When AuCl₃Cs₄ [Cmmm] is calculated with r2SCAN+rVV10 shifted to the HSE06 gap, the direct absorption edge (α = 1 μm⁻¹) is 4.11 eV, the calculated E_onset − Eg is 0.13 eV, the direct absorption edge (α = 10 μm⁻¹) is 4.12 eV, the linear absorption coefficient (direct transitions, 589 nm) is 0.00 per μm and the limiting efficiency of a 0.5-micrometre-thick solar cell based on the direct absorption spectrum is 0.0 %. When Au₂InTe [P4/mmm] is calculated with r2SCAN, the ε1 at 633 nm is -12 and the imaginary dielectric function ε2(633 nm) is 21. When antiperovskite Nd3SnN [Pm-3m] is calculated with r2SCAN+rVV10, the wavelength of the reflectance dip is 500 nm and the reflectivity at the bottom of the spectral dip is 41 %. We ran r2SCAN on Cu₂Rh₄Sr₃ [C2/m] and found that its DOS at EF is 0.51 per eV per atom. We ran r2SCAN on LaTcSiN [P4/nmm] and found that its ratio of absorption cross-section to particle volume for a small sphere suspended in water at wavelengths of 400 to 700 nm is 15 μm²/μm³ and its ratio of absorption cross-section to particle volume for a small sphere suspended in water at wavelengths of 700 to 1350 nm is 7.0 μm²/μm³. We ran r2SCAN on CaGaGe [C2/m] and found that its interband contribution to ε2 at 3 eV is 23 and its interband contribution to ε2 at 5 eV is 6.1. We ran r2SCAN on GaSr₆Zn [I4/mmm] and found that its shear modulus is 12.3 GPa, its E is 30.1 GPa, its Poisson's ratio ν is 0.22, its mass density is 3.28 g/cm3, its modulus of hydrostatic compression is 18.0 GPa and its A^U is 0.26. We ran r2SCAN on GaPt₄Sn₃Y₂ [P4̄m2] and found that its interband contribution to ε2 at 0.5 eV is 61, its interband contribution to ε2 at 0.75 eV is 36, its interband contribution to ε2 at 1 eV is 27, its interband contribution to ε2 at 1.25 eV is 21, its interband contribution to ε2 at 1.5 eV is 15 and its interband contribution to ε2 at 2 eV is 9.6. When BrH₂LuO₂ [P2₁/m] is calculated with r2SCAN+rVV10, the modulus of hydrostatic compression is 53.4 GPa. When TiNbSb [I4/mmm] is calculated with r2SCAN, the principal EFG component Vzz at the Ti site is -3.09 ×10²¹ V/m², the EFG asymmetry parameter η at the Ti site is 0.18, the magnitude of the Ti quadrupole coupling constant is 18.4 MHz, the highest Ti NQR frequency is 3.94 MHz, the principal EFG component Vzz at the Nb site is -10.0 ×10²¹ V/m² and the EFG asymmetry parameter η at the Nb site is 0.06. We ran r2SCAN on InLa₂ [Cmcm] and found that its lanthanum 5d occupation number per atom is 2.3, its centroid of the occupied La 5d PDOS (EF = 0) is -1.21 eV, its lanthanum 4f occupation number per atom is 0.1, its centroid of the occupied La 4f PDOS (EF = 0) is -0.74 eV, its indium 5s occupation number per atom is 1.2 and its centroid of the occupied In 5s PDOS (EF = 0) is -5.27 eV. We ran r2SCAN on SrIn3 [P63/mmc] and found that its unscreened free-electron (Drude) plasma energy is 5.17 eV, its smallest principal Drude plasma energy ħω_p is 4.59 eV, its lowest plasmon excitation energy is 10.89 eV, its plasmonic figure of merit −ε′/ε″ at 633 nm is 0.92, its solar absorptance at zero transmittance is 29 % and its visible light transmission (VLT) through a 10 nm film is 25 %.